DFT results

Electrons as charge carriers in BaCu<sub>2</sub>P<sub>4</sub> in Fddd was studied in HSE06 + spin-orbit coupling, where its S at carrier concentration 1e+18 cm⁻³ and T = 300 K equals 0 μV/K.